DFT results

Crystal, Case, Functional, Result
gaseous Ru(allyl)I, name: (allyl)iodoruthenium, ωB97M-V//ωB97X-D3(BJ), contribution of ruthenium 4d atomic orbitals to the molecular orbital holding the excess electron in the relaxed anion 98 %; excess-electron orbital RMS radius (optimised anion) 1.1 angstrom
gaseous RuMeF2, name: difluoro(methyl)ruthenium, ωB97M-V//ωB97X-D3(BJ), contribution of ruthenium 4d atomic orbitals to the molecular orbital holding the excess electron in the relaxed anion 73 %; contribution of ruthenium 5s atomic orbitals to the molecular orbital holding the excess electron in the relaxed anion 20 %; excess-electron orbital RMS radius (optimised anion) 1.4 angstrom